tetragonal ordered Hf₀.₂₅Zr₀.₂₅Ti₀.₅PdCuGa (space group I4̄2m, No. 121), 7.5 GPa; r2SCAN; change in volume -4.200 %
tetragonal Mn4 Ta5 W1 (space group P4/mmm, No. 123), 3 GPa; r2SCAN; change in volume -1.162 %
rhombohedral C3 Ge1 Si3 (space group R3m, No. 160), 5 GPa; r2SCAN; change in volume -3.865 %
C5H7N11O6 (space group P-1), at 1 GPa; r2SCAN+D3(BJ) (remark: doubtful: two programs disagree under rVV10); change in volume -5.337 %
rhombohedral Hf3 In2 (space group R3̄m, No. 166), 1 GPa; r2SCAN; change in volume -0.873 %
HfTaV2O6 (space group R3), at 10 GPa; r2SCAN; change in volume -4.657 %
trigonal C6 Si3 Ti2 V1 (space group P3m1, No. 156), 2 GPa; r2SCAN; change in volume -0.982 %
trigonal Al6 As1 N1 P4 (space group P3m1, No. 156), 4 GPa; HSE06; change in volume -3.826 %
rhombohedral Ge5 Ni1 Pt4 Ti5 (space group R3m, No. 160), 3 GPa; r2SCAN; change in volume -1.733 %
rhombohedral Ba2 Lu4 O9 Sr1 (space group R32, No. 155), 5 GPa; r2SCAN; change in volume -3.790 %
tetragonal Hf1 O4 Sn1 (space group P4̄m2, No. 115), 3 GPa; r2SCAN; change in volume -1.593 %
tetragonal C1 Cr2 La2 Si2 (space group I4/mmm, No. 139), 2 GPa; r2SCAN; change in volume -4.204 %